Simulation summary

Pt₅Rh₅Nb₂ (C2/m) was studied in r²SCAN, where its shortest interatomic distance equals 2.669 Å.